Simulation summary

ZrRhIn5 (P4/mmm); r2SCAN meta-GGA; net magnetic moment: 0.00 μB/atom
Ho2TeSe2 (Immm); HSE06 hybrid DFT; formation energy: -1.96 eV/atom
K4ZnW3O12 (P-1); r2SCAN meta-GGA; formation energy: -2.31 eV/atom
In3S4 (R-3m); r2SCAN, from the optical spectrum; plasma energy of the free electrons: 3.40 eV
Sr2AuSb (Fm-3m); AMSET without the carriers' screening of phonons (r2SCAN's bands fitted to HSE06's, with spin-orbit coupling); Seebeck coefficient with 10¹⁹ holes per cm³ at 600 K by AMSET: 351 μV/K; rate at which polar phonons scatter holes in the pure crystal at 600 K: 48.4 per ps; share of polar phonons in the pure crystal's scattering of holes at 600 K: 90 %; conductivity with 10¹⁹ holes per cm³ at 600 K by AMSET: 243 S/cm
MgGaF5(10-2) (C2/c); r2SCAN meta-GGA; surface energy: 0.51 J/m2
ZnMnSi2O6(010) (C2/c); r2SCAN+U; ionization energy: 5.88 eV
HoCrO4Br (P-1), temperature: 300; r2SCAN+U; lattice thermal conductivity in its best direction at 300 K by the Boltzmann equation in r2SCAN+U: 2.50 W/(m K); mean lattice thermal conductivity with one isotope of each element at 300 K by the Boltzmann equation in r2SCAN+U: 2.20 W/(m K); share of the heat-carrying phonons' scattering that is by four-phonon collisions at 300 K by the Boltzmann equation in r2SCAN+U: 12.8 %; free path beyond which half of the heat is carried at 300 K by the Boltzmann equation in r2SCAN+U: 18.5 nm; lattice thermal conductivity along a at 300 K by the Boltzmann equation in r2SCAN+U: 1.94 W/(m K); lattice thermal conductivity along b at 300 K by the Boltzmann equation in r2SCAN+U: 2.50 W/(m K)
ThCo2Al10 (Cmcm); r2SCAN meta-GGA; formation energy: -0.34 eV/atom
Li2SrZn2Si2(01-12) (R-3m); r2SCAN meta-GGA; work function: 1.90 eV
Y4NiS3 (Pm-3m); r2SCAN meta-GGA (remark: the magnetic order is undecided); largest atomic moment: 0.11 μB; magnetisation: 0.08 T; size of the spin polarisation at Fermi level: 16 %
In2AlN3 (Cmc21); r2SCAN, of the electrons alone, at long wavelengths; birefringence: 0.021; refractive index: 2.468
C6O2N4F6 (P21/c), (010) surface; r2SCAN+rVV10; surface energy: 0.14 J/m2
HfTe4 (P4/mcc); r2SCAN+rVV10; free path beyond which half of the heat is carried at 300 K by the Boltzmann equation in r2SCAN: 47.0 nm; share of the heat-carrying phonons' scattering that is by four-phonon collisions at 300 K by the Boltzmann equation in r2SCAN: 3.0 %
DyIr2Si2 (I4/mmm); r2SCAN meta-GGA (remark: 4f levels left out); calculated band gap: 0.00 eV
Ba2Cd3Bi4(110) (Cmce); r2SCAN meta-GGA; work function: 3.58 eV
Y2CdPb3 (Cmmm); r2SCAN meta-GGA; formation energy: -0.50 eV/atom
Sr4Cu3Si (P-6m2); r2SCAN meta-GGA; ratio of the second-greatest to the greatest of the three principal plasma energies: 1; share of sunlight that a flat surface absorbs: 41 %; transmittance of daylight through a film 10 nm thick: 50 %; plasmonic quality −ε1/ε2 at 633 nm: 0.79; reflectance at 633 nm: 58 %; contrast of the reflectance between polarisations at 633 nm: 7 points
Ag2GeS3 (Cc); a model fitted to full electron-phonon transport (PBEsol, on bands fitted to HSE06's, with spin-orbit coupling); best power factor with electrons, as a mean over directions, by a model fitted to full matrix elements: 6.4 μW/(cm K²)
Bi2SiSe4 (R3m); r2SCAN+rVV10; density: 6.82 g/cm³; energy above competing phases: 198 meV/atom; cohesive energy: 3.21 eV/atom
YScSe3 (Pnma); r2SCAN+rVV10; bulk modulus: 70 GPa
Ti2NbBi(001) (P4/mmm); r2SCAN meta-GGA; surface energy: 1.01 J/m2
Zr4Zn2O (C2/m); DFT (PBEsol); resistivity at 300 K of a square wire 8 nm wide: 57.3 μΩ cm
Cd3BeTe4 (I-42m); r2SCAN+rVV10; bulk modulus: 47 GPa